Within RPBE//r2SCAN+rVV10, H2 adsorbed on a full inhibitor layer of 1,3-dimethylimidazol-2-ylidene (bound by IMe → C5H7N2* + ½ H2; 3.8 per nm²) on bare Ru(0001) (1.57 nm² cell) (remark: r2SCAN+rVV10 missed its lab check on layers' densities and losses) is found to have a non-dissociative adsorption energy (negative if bound) of 0.01 eV. Within optB88-vdW//r2SCAN+rVV10, the reaction Ru(tmm)(CO)3 → Ru(tmm)(CO)2* + CO (Ru(tmm)(CO)3 = tricarbonyl(trimethylenemethane)ruthenium) at a full inhibitor layer of (dimethylamino)trimethylsilane (bound by SiMe3(NMe2) + H* → SiC3H9* + C2H7N; 2.5 per nm²), less one molecule per cell, on hydroxylated α-cristobalite SiO2(101) (4.9 single silanols/nm²) (1.63 nm² surface unit cell) (remark: not checked against measurements) is found to have a ΔE_TS (vs. separated reactants) of 0.86 eV, a ΔE‡ (from the adsorbed state) of 1.80 eV, a transition-state destabilization by the inhibitor (positive if raised), inhibited minus uninhibited surface at their respective best sites of -0.04 eV, a final-state energy with products adsorbed, relative to reactants at infinite separation of 0.48 eV and a ΔE_rxn (separated reactants → separated products) of 0.79 eV. Tris(acetylacetonato)ruthenium adsorbed on amorphous HfO2 surface with an OH density of 6.7 nm⁻² (2.39 nm² slab cell, gas phase at 10 Pa) was studied in transition-state theory on r2SCAN+rVV10 (remark: not checked against measurements; one patch of a glass that a learned potential made), where its common logarithm of the fraction of sites occupied by the intact molecule at equilibrium at 250 °C, disregarding reactions equals -2.8. Within transition-state theory on optB88-vdW//r2SCAN+rVV10, the reaction [C6H6N]* + MoCl5 → Cl* + [C6H6N]MoCl4* at a full inhibitor layer of aniline (bound by aniline → C6H6N* + ½ H2; 3.7 per nm²) on bare (110) face of copper (1.08 nm² slab cell, gas phase at 10 Pa) (remark: not checked against measurements; a lower path may exist; an unconfirmed saddle; each molecule is taken to wait as the bound ion; the adsorbed precursor is ionized, so this holds only at about one per cell; with estimated vibrations) is found to have a log10(k/s⁻¹) from the adsorbed state at 400 °C of 4.5. The reaction [C4H9S]* + Zr(NMe2)4 → NMe2* + [C4H9S]Zr(NMe2)3 (Zr(NMe2)4 = tetrakis(dimethylamido)zirconium) at a full inhibitor layer of butanethiol (bound by BuSH → C4H9S* + ½ H2; 6.1 per nm²), less one molecule per cell, on bare (110) face of tungsten (1.48 nm² surface unit cell) was studied in rev-vdW-DF2//r2SCAN+rVV10 (remark: not checked against measurements; from a constrained structure, not a true saddle; the reference layer relaxed to a lower form), where its ΔE_TS (vs. separated reactants) equals 5.00 eV and its ΔE‡ (from the adsorbed state) equals 5.59 eV. MoCl5 adsorbed on a full inhibitor layer of butanethiol (bound by BuSH → C4H9S* + ½ H2; 7.0 per nm²) on bare (111) face of rhodium (0.99 nm² slab cell, gas phase at 10 Pa) was studied in transition-state theory on r2SCAN+rVV10 (remark: not checked against measurements; r2SCAN+rVV10's magnetism here may be an artefact; the adsorbed precursor is ionized, so this holds only at about one per cell; with estimated vibrations), where its common logarithm of the fraction of sites occupied by the intact molecule at equilibrium at 400 °C, disregarding reactions equals -5.4. The reaction Co(CO)3(NO) → Co(CO)2(NO)* + CO* on bare TiN(100) (1.16 nm² cell) was studied in optB88-vdW//r2SCAN+rVV10 (remark: not checked against measurements; a structure isn't fully relaxed), where its annealed-surface reaction energy, separated reactants to adsorbed products equals -2.07 eV. Within optB88-vdW//r2SCAN+rVV10, the reaction MoO2Cl2 → MoO2Cl* + Cl* at a full inhibitor layer of acetylacetone (enol) (bound by Hacac + OH* → C5H7O2* + H2O; 2.8 per nm²), less one molecule per cell, on native oxide of Co metal (wurtzite CoO(0001) model, 5.7 bridging OH groups per nm²) (1.40 nm² surface unit cell) (remark: not checked against measurements; this method nearly closes the oxide's gap) is found to have a final-state energy with products adsorbed, relative to reactants at infinite separation of -2.71 eV. Within transition-state theory on r2SCAN+rVV10, H2 adsorbed on amorphous WO3 with 4.1 OH per nm² (a model of tungsten's native oxide), carrying the product of O-H* + RuCp2 → O-Ru(C5H5)* + CpH (1.46 nm² surface unit cell) (remark: not checked against measurements; one patch of a glass that a learned potential made; the precursor's own reaction is doubtful) is found to have a log10 of the pre-exponential factor for molecular desorption in s⁻¹ at 250 °C of 12.1, a decadic logarithm of the molecular desorption rate constant in s⁻¹ at 150 °C of 12.2, a decadic logarithm of the molecular desorption rate constant in s⁻¹ at 250 °C of 12.2, a decadic logarithm of the molecular desorption rate constant in s⁻¹ at 350 °C of 12.2 and a decadic logarithm of the molecular desorption rate constant in s⁻¹ at 450 °C of 12.2. MoO2Cl2 adsorbed on OH/H2O-terminated GaN(0001), with OH on 3/4 and H2O on 1/4 of the topmost Ga atoms (1.05 nm² slab cell, gas phase at 10 Pa) was studied in transition-state theory on rev-vdW-DF2//r2SCAN+rVV10 (remark: not checked against measurements; includes a rearrangement of the surface; the polar slab has an unscreened field; the slab has a lower form), where its common logarithm of the fraction of sites occupied by the intact molecule at equilibrium at 250 °C, disregarding reactions equals -4.9. The reaction MoO2Cl2 → MoO2Cl* + Cl* at a full inhibitor layer of pyridine (bound by pyridine → C5H4N* + ½ H2; 4.2 per nm²), less one molecule per cell, on bare (111) face of platinum (1.67 nm² slab cell, gas phase at 10 Pa) was studied in transition-state theory on optB88-vdW//r2SCAN+rVV10 (remark: not checked against measurements; the product can fall back, so it assumes a further step that takes 1 s; with estimated vibrations), where its log₁₀ of the net reaction rate per surface site (s⁻¹) at 250 °C, side reactions ignored equals -0.9, its log₁₀ of the net reaction rate per surface site (s⁻¹) at 400 °C, side reactions ignored equals -3.5 and its log₁₀ of the net reaction rate per surface site (s⁻¹) at 550 °C, side reactions ignored equals -5.2. The reaction HfCp(NMe2)3 → C11H22HfN3* + H* (by C-H scission, on the surface's metal atoms; HfCp(NMe2)3 = (cyclopentadienyl)tris(dimethylamido)hafnium) on Mo(110), with half a layer of O in threefold hollows (2×1) (1.12 nm² cell, gas at 10 Pa) was studied in transition-state theory on rev-vdW-DF2//r2SCAN+rVV10 (remark: this method missed its lab check on sticking probabilities; a lower path may exist; crowded by its periodic images; other bonds change too; with estimated vibrations), where its E_a(from adsorbed state, 250 °C) in the Arrhenius rate law equals 0.49 eV and its log10(k/s⁻¹) from the adsorbed state at 250 °C equals 10.0. The reaction Ru(acac)(CO)2* + H2 → RuH(CO)2* + Hacac on amorphous Ta2O5 with 4.7 OH per nm², carrying the product of O-H* + Ru(acac)2(CO)2 → O-Ru(acac)(CO)2* + Hacac (1.27 nm² slab cell, gas phase at 10 Pa) was studied in transition-state theory on r2SCAN+rVV10 (remark: not checked against measurements; a lower path may exist; one patch of a glass that a learned potential made; the precursor's own reaction is doubtful; the reference surface relaxed to a lower form; the slab has a lower form), where its E_a(from adsorbed state, 250 °C) in the Arrhenius rate law equals 1.67 eV, its base-10 logarithm of the Arrhenius A factor for reaction from the adsorbed precursor state in s⁻¹ at 250 °C equals 10.6, its log10(k/s⁻¹) from the adsorbed state at 250 °C equals -5.5, its log10(k_rev/s⁻¹) at 250 °C equals 0.9 and its log10 of the reaction probability at 250 °C equals -18.0. Within HSE06-D3(BJ)//r2SCAN+rVV10, the reaction Mo(C6H6)(C6H6·H)* + H2 → Mo(C6H6·H)(H2)* + C6H6 (with the co-reactant's H-H bond parted) on β-Si3N4(0001) with 6.0 OH and 6.0 NH per nm², carrying the product of O-H* + Mo(C6H6)2 → O-Mo(C6H6)(C6H6·H)* (1.50 nm² surface unit cell) (remark: not checked against measurements; a lower path may exist; a structure isn't fully relaxed; its electronic state is in doubt; the saddle may be that of another motion; the slab has a lower form) is found to have a ΔE‡ (from the adsorbed state) of 0.83 eV and a ΔE_TS (vs. separated reactants) of 0.74 eV. Within transition-state theory on HSE06-D3(BJ)//r2SCAN+rVV10, the reaction O-[C4H11Si]* + MoO2Cl2 → O-MoOCl2(O[C4H11Si])* at a full inhibitor layer of butylsilane (bound by SiH3(nBu) + H* → SiC4H11* + H2; 2.7 per nm²), less one molecule per cell, on amorphous Al2O3 surface with an OH density of 7.2 nm⁻² (1.11 nm² slab cell, gas phase at 10 Pa) (remark: not checked against measurements; an unconfirmed saddle; one patch of a glass that a learned potential made; the product can fall back, so it assumes a further step that takes 1 s; the slab has a lower form; the top may be a constrained point on the way into the layer; with estimated vibrations) is found to have a log₁₀ of the net reaction rate per surface site (s⁻¹) at 250 °C, side reactions ignored of -2.7, a log₁₀ of the net reaction rate per surface site (s⁻¹) at 400 °C, side reactions ignored of -5.3 and a log₁₀ of the net reaction rate per surface site (s⁻¹) at 550 °C, side reactions ignored of -7.0. The reaction [C3H9O3Si]* + MoCl5 → Cl* + [C3H9O3Si]MoCl4* at a full inhibitor layer of trimethoxy(propyl)silane (bound by Si(nPr)(OMe)3 → SiC6H15O3* + ½ H2; 1.4 per nm²), less one molecule per cell, on bare (0001) face of cobalt (1.47 nm² surface unit cell) was studied in rev-vdW-DF2//r2SCAN+rVV10 (remark: not checked against measurements; its electronic state is in doubt; other bonds change too), where its final-state energy with products adsorbed, relative to reactants at infinite separation equals -5.10 eV. Within transition-state theory on rev-vdW-DF2//r2SCAN+rVV10, the reaction RuCp2 → C10H9Ru* + H* (by C-H scission, and then H2O leaves to the gas, taking the surface's OH with it; RuCp2 = bis(cyclopentadienyl)ruthenium) on amorphous MoO3 with an OH density of 4.1 nm⁻², as a model of native Mo oxide (1.46 nm² slab cell, gas phase at 10 Pa) (remark: this method missed its lab check on sticking probabilities; a lower path may exist; a spin crossing wasn't calculated; a structure isn't fully relaxed; an electron probably moves on adsorption; from a constrained structure, not a true saddle; its electronic state is in doubt; one patch of a glass that a learned potential made; the adsorbed molecule is an ion; the path was followed in a higher electronic state; with estimated vibrations) is found to have an E_a(from adsorbed state, 250 °C) in the Arrhenius rate law of 1.45 eV and a log10(k/s⁻¹) from the adsorbed state at 250 °C of -1.8. Within rev-vdW-DF2//r2SCAN+rVV10, the reaction Ru(chd)(CO)2* + H2 → RuH(CO)2(chd·H)* on hydroxylated monoclinic ZrO2(-111), with 4.5 bridging OH per nm², carrying the product of Ru(chd)(CO)3 → Ru(chd)(CO)2* + CO (1.33 nm² surface unit cell) (remark: not checked against measurements; other bonds change too; the adsorbed and transition states count from slightly different forms of the surface; the reference surface relaxed to a lower form; the saddle may be that of another motion) is found to have a ΔE‡ (from the adsorbed state) of 0.83 eV.